Calculated properties

## aluminum substituting for indium together with added hydrogen near the amorphous HfO2/amorphous In2O3 interface, in the amorphous In2O3, 6.7 Å away from interface 1
r2SCAN meta-GGA results
remark: one site in one model; shallow levels aren't counted
only stable charge state within the gap of amorphous In2O3: 1 e

## fcc Rh symmetric tilt Σ5 (210)/[001] GB with Ni solute, areal solute density 1/0.81 nm⁻²
DFT (PBEsol) results
remark: the same calculation in r2SCAN missed its lab check
solute segregation energy to the lowest-energy site from a substitutional site in bulk Rh (negative if bound): -0.25 eV

## low-density amorphous structure of InGaZnO4 at 5.24 grams per cubic centimetre, O atom (bonded to 2 In and 2 Zn; 2.70 Å from the defect) at an O vacancy holding one H (charge -1; as H on metal; the missing O was bonded to 2 In and 1 Ga; nearest metals In at 1.6 Å, In at 2.0 Å, In at 2.9 Å, In at 3.5 Å and Ga at 3.5 Å)
HSE06 on r2SCAN geometries results
remark: such values missed their lab check; a learned potential made the glass; metals trap two of the electrons, and in HSE06 such forms are almost never as stable as charge +1
C_Q (e²qQ/h) of ¹⁷O: -2.48 MHz

## m-ZrO2, (Sr_Zr + H_i) complex, q = -1, point group C1
RPBE at r2SCAN's lattice results
remark: the structure may be metastable in r2SCAN
H-O bond distance at the defect site: 0.990 angstrom
H···A distance (A = nearest acceptor faced by the defect H, here O): 1.761 angstrom

## gas-phase reaction WCl5(SH) → WCl5 + SH
a collision-limit estimate on ωB97M(2)//PBE0-D3(BJ) results
remark: not checked against measurements; spin-orbit coupling is treated only roughly
log10 of the upper limit to the high-pressure-limit rate constant (s⁻¹) at 200 °C: 1.9
log10 of the upper limit to the high-pressure-limit rate constant (s⁻¹) at 300 °C: 4.7
log10 of the upper limit to the high-pressure-limit rate constant (s⁻¹) at 400 °C: 6.6

## hydroxylated rutile SnO2(110) with 4.7 terminal OH and 4.7 μ-OH per nm², reaction OH* + CF3COOH → O2CCF3* + H2O (surface group's replacement), periodic surface cell, 1.29 nm²
r2SCAN+rVV10 results
remark: not checked against measurements; sensitive to the slab's thickness
transition-state energy relative to the adsorbed state: 0.88 eV
transition-state energy relative to the separated reactants: -0.01 eV
reverse reaction barrier relative to the adsorbed product state: 0.81 eV

## gaseous SbHCl2, name: dichlorohydridoantimony
ωB97M-V without VV10//ωB97X-D3(BJ) results
remark: not checked against measurements
static isotropic electronic polarizability α_iso: 10.4 Å³

## In-site-doped In2O3 (Ia-3) with [Ge]/([Ge] + [In]) = 3.12% (9.5×10²⁰ cm⁻³), neutral dopant in a periodic supercell, site coordinated by 6 O, undoped r2SCAN lattice parameters, site symmetry -3, without SOC
LAK on r2SCAN geometries results
remark: not checked against measurements; another form is close in energy, and other methods may prefer it
electron–dopant coupling strength (RMS matrix element × cell volume, Δk = 0.62 Å⁻¹, 1.21 eV from the CB edge): 50 eV Å³

## NiSi [Pnma], dissolved In, rich limits set by the pure elements or spontaneous vacancies, ignoring other compounds
optB86b-vdW on r2SCAN geometries results
remark: the same calculation in r2SCAN missed its lab check; this route is in doubt
equilibrium activation energy for diffusion by the Si vacancy mechanism, relative to its most stable site (Ni-rich limit): 2.08 eV
Q (V_Si mechanism, equilibrium, Si-rich, from the most stable site): 3.06 eV

## unsupported (011) nanosheet comprising 8 cationic layers of orthorhombic Pca21-Hf0.5Zr0.5O2, polar axis c, Hf and Zr in alternate planes, at -1.5% biaxial strain, with 1 × (OH⁻ added on the positive face and H⁺ added on the negative face) per 36 Å² cell
HSE06 on r2SCAN+rVV10 geometries results
remark: not checked against measurements; sensitive to the arrangement of H; the k-mesh can miss a band edge
ionisation energy E_I on the P+ side: 7.67 eV
ionisation potential at the negatively polarised face: 6.59 eV
electron affinity of the positive polar surface: 2.54 eV
electron affinity χ of the negatively poled surface: 1.45 eV
theoretical band gap (counting any surface states): 5.14 eV

## TeEt2 adsorbed on hydroxylated α-Al2O3(0001), with 15.3 bridging OH per nm², molecularly adsorbed at 0.73 per nm²
r2SCAN+rVV10 results
adsorbate charge state from Bader charge analysis (net charge, electron gain negative): 0.04 e
vacuum level shift upon adsorption: 0.07 eV

## decomposition of CH3NH* to CH2NH* and H* on the Sc/Si-terminated (010) surface of ScSi indexed with c < a < b
harmonic transition-state theory on RPBE//rev-vdW-DF2 results
log10(k_1/s⁻¹), forward step, T = 200 °C: -0.7
log10(k_1/s⁻¹), forward step, T = 300 °C: 1.6
log10(k_1/s⁻¹), forward step, T = 400 °C: 3.3
log10 of the site-normalized backward rate constant in s⁻¹ at unit coverages, 300 °C: 6.5